Calculated properties

DFT (LDA) gives Fe2Co2PtNi (P6mm) (1 + 1 superlattice) (remark: doubtful) a magnetocrystalline anisotropy K per atom (K > 0 for an easy axis) of -0.297 meV/atom and a magneto-crystalline anisotropy energy (MAE) per volume (positive values favour an easy axis) of -4.278 MJ/m³.
DFT-PBEsol gives MnFeIr4Co2 (Pmmm) (1 + 1 superlattice) (remark: doubtful) a magnetocrystalline anisotropy K per atom (K > 0 for an easy axis) of -0.637 meV/atom and a magneto-crystalline anisotropy energy (MAE) per volume (positive values favour an easy axis) of -8.248 MJ/m³.
rVV10 gives MgZrCo₂Ni₂ (Imm2) (superlattice with 1/1 periodicity) a magnetocrystalline anisotropy K per atom (K > 0 for an easy axis) of 0.000 meV/atom, a magneto-crystalline anisotropy energy (MAE) per volume (positive values favour an easy axis) of 0.001 MJ/m³, an orbital moment of the most magnetic element of 0.060 Bohr magnetons, a Poisson's ratio (Voigt–Reuss–Hill average) of 0.296, an aggregate compressional wave velocity VP of 5.894 km/s and a transverse wave speed cT in a polycrystalline solid of 3.173 km/s.
DFT-PBEsol gives MnPtNi₆ (P4/mmm) (superlattice with 2/2 periodicity) (remark: doubtful) a magnetocrystalline anisotropy K per atom (K > 0 for an easy axis) of -0.040 meV/atom and a magneto-crystalline anisotropy energy (MAE) per volume (positive values favour an easy axis) of -0.570 MJ/m³.
DFT-PBEsol gives Pt₂Co (I4/mmm) (remark: doubtful) a magnetocrystalline anisotropy K per atom (K > 0 for an easy axis) of -0.474 meV/atom and a magneto-crystalline anisotropy energy (MAE) per volume (positive values favour an easy axis) of -5.574 MJ/m³.